First-principles data

r2SCAN predicts that IrSbAs (space group P2₁/c) has an As quadrupolar coupling constant CQ (absolute value) of 88.6 MHz and a highest NQR transition frequency for As of 47.5 MHz.